Ca at the Σ5 (001) twist GB in bcc Mo, solute at the Mo site with the most free volume, 1 atom per 0.99 nm²
functional: r2SCAN
remark: this method missed its lab check
segregation energy relative to a substitutional site in bulk Mo (negative = favorable segregation): -1.15 eV